DFT results

* CuGaS2 (P3m1), -1% biaxial strain in the (0001) plane: PBE+D3 (remark: doubtful) electronic DOS in a window of about ±0.2 eV centered on the Fermi energy 0.107 states/eV per atom
* ordered Hf₀.₅Zr₀.₂₅Ti₀.₂₅N (P2/m), (100) biaxial strain, ε = -1%: SCAN electronic DOS in a window of about ±0.2 eV centered on the Fermi energy 0.339 states/eV per atom
* GeSiVZr (Pmm2): optB86b-vdW electronic DOS in a window of about ±0.2 eV centered on the Fermi energy 0.547 states/eV per atom
* ordered Mg₀.₅Zn₀.₅ (R3̄m), 5 GPa: r²SCAN electronic DOS in a window of about ±0.2 eV centered on the Fermi energy 0.332 states/eV per atom, average v_F 12.44 10⁵ m/s, enthalpy per atom referenced to the CsCl-type polymorph 121.9 meV atom⁻¹
* MoSn (P63mc): PBE (remark: doubtful) electronic DOS in a window of about ±0.2 eV centered on the Fermi energy 0.438 states/eV per atom
* MoZn3 (Pm-3m): rev-vdW-DF2 electronic DOS in a window of about ±0.2 eV centered on the Fermi energy 0.252 states/eV per atom, Hill-averaged shear modulus G_H 77.94 GPa, polycrystalline Young's modulus (Hill) 197.9 GPa, elastic stiffness coefficient c11 218.5 GPa, elastic stiffness coefficient c12 105.6 GPa, elastic stiffness coefficient c44 96.78 GPa
* Ge₂TaZr (Pmmm), lattice parameters set to ZrTaSi₂ values: PBEsol electronic DOS in a window of about ±0.2 eV centered on the Fermi energy 0.500 states/eV per atom
* zeta′-Ag₂Ga: WC (remark: doubtful) electronic DOS in a window of about ±0.2 eV centered on the Fermi energy 0.299 states/eV per atom
* Ge₂Si₂Ti₃V (Pm), (010) biaxial strain, ε = +2.4%: PBEsol electronic DOS in a window of about ±0.2 eV centered on the Fermi energy 0.543 states/eV per atom, strain energy 12.25 meV atom⁻¹, mean in-plane stress (negative in compression) 5.476 GPa
* CoMnP (P-62m), started as P-62m: PBE electronic DOS in a window of about ±0.2 eV centered on the Fermi energy 0.585 states/eV per atom, spin polarization ratio near the Fermi energy -18.97 %, maximum site-projected spin moment 2.538 μB
* PtSSe (P6₃mc): optB88-vdW electronic DOS in a window of about ±0.2 eV centered on the Fermi energy 0.660 states/eV per atom
* Br₃Na₂ (R3̄c): r²SCAN electronic DOS in a window of about ±0.2 eV centered on the Fermi energy 0.793 states/eV per atom
* Co3NiSi2 (Amm2), on the lattice of Co3NiAl2: PBEsol electronic DOS in a window of about ±0.2 eV centered on the Fermi energy 1.039 states/eV per atom, spin polarization ratio near the Fermi energy -54.41 %, maximum site-projected spin moment 1.175 μB
* Cd2PbSnS4 (Cmmm): PBEsol electronic DOS in a window of about ±0.2 eV centered on the Fermi energy 0.179 states/eV per atom
* NbW (Cmmm), lattice parameters set to TaNb values: WC electronic DOS in a window of about ±0.2 eV centered on the Fermi energy 0.717 states/eV per atom, average v_F 6.664 10⁵ m/s
* beta-palladium hydride, (001) biaxial strain, ε_∥ = +1.6%, ε_⊥ = 0: WC electronic DOS in a window of about ±0.2 eV centered on the Fermi energy 0.243 states/eV per atom, average v_F 7.504 10⁵ m/s, strain energy 5.359 meV atom⁻¹, mean in-plane stress (negative in compression) 5.957 GPa
* C₅Nb₄V (R3̄m), (112̄0) biaxial strain, ε = +1%: BLYP electronic DOS in a window of about ±0.2 eV centered on the Fermi energy 0.443 states/eV per atom
* NbRe₅ (Cmmm): PBEsol electronic DOS in a window of about ±0.2 eV centered on the Fermi energy 0.915 states/eV per atom
* CuO (P42/mmc), -4.5% biaxial strain in the (001) plane: PBE electronic DOS in a window of about ±0.2 eV centered on the Fermi energy 0.599 states/eV per atom, average v_F 2.768 10⁵ m/s
* Ti2ZrCN2 (P3m1), -1% uniaxial strain along [1-100]: PBEsol electronic DOS in a window of about ±0.2 eV centered on the Fermi energy 0.368 states/eV per atom, strain energy 1.496 meV atom⁻¹, tension-positive uniaxial stress -4.379 GPa
* B2 nitinol (Pm3̄m): PBEsol electronic DOS in a window of about ±0.2 eV centered on the Fermi energy 1.374 states/eV per atom, average v_F 3.453 10⁵ m/s
* ordered GaAs₀.₂₅Sb₀.₇₅ (P4̄3m): revPBE+D3(BJ) (remark: doubtful) electronic DOS in a window of about ±0.2 eV centered on the Fermi energy 0.015 states/eV per atom
* ordered PdSe₀.₅Te₀.₅, sheet, lattice parameters set to Ni₂SeTe values: PBE electronic DOS in a window of about ±0.2 eV centered on the Fermi energy 0.793 states/eV per atom
* ReSe₂Te₂W (P6̄m2): SCAN electronic DOS in a window of about ±0.2 eV centered on the Fermi energy 0.371 states/eV per atom